DFT (r2SCAN) gives Cu substituting for Mo at the coincidence interface of tetragonal MoSi2(110) with O-terminated α-quartz SiO2(0001) (substituting for Mo 1.3 Å from the interface plane, one solute atom per 1.59 nm², matched at 9:7 surface cells, rotated by 19°, SiO2 strained by 4.4% and 4%) (remark: not checked against measurements; an idealized interface, with no sites tried inside the SiO2; the partner has distorted) an energy of the segregated solute minus that of the solute on a substitutional site in bulk MoSi2 of -3.21 eV.
DFT (r2SCAN) gives Ti substituting for Mo at the coincidence interface of tetragonal MoSi2(110) with bcc Ta(110) (one solute atom per 1.06 nm², matched at 3:7 surface cells, rotated by 24.7°, Ta strained by 1.4% and -3.1%) (remark: not checked against measurements; an idealized interface, with no sites tried inside the Ta) a solute segregation energy to the energetically preferred site from a substitutional site in bulk MoSi2 (negative if bound) of -0.36 eV.
DFT (r2SCAN) gives titanium substituted on an Mo site at the coincidence interface of tetragonal MoSi2(110) with Si-terminated 3C-polytype SiC(111) (Mo-site substitutional solute 3.4 Å off the interface plane, 1 solute per 0.71 nm², 4:9 surface-cell ratio, 0.1° in-plane rotation, SiC under -2% and -2.3% strain) (remark: not checked against measurements; an idealized interface, with no sites tried inside the SiC) an energy of the segregated solute minus that of the solute on a substitutional site in bulk MoSi2 of -0.11 eV.
DFT (r2SCAN) gives Mo substituting for Si at the coincidence interface of tetragonal MoSi2(110) with N-terminated WC-type TaN(0001) (substituting for Si 0.7 Å from the interface plane, one antisite atom per 0.71 nm², matched at 4:9 surface cells, rotated by 0.1°, TaN strained by 2.8% and 2.5%) (remark: not checked against measurements; an idealized interface, with no sites tried inside the TaN; the antisite atom relaxes over 1 Å off that site) an energy of the segregated solute minus that of the solute on a substitutional site in bulk MoSi2 of -2.05 eV.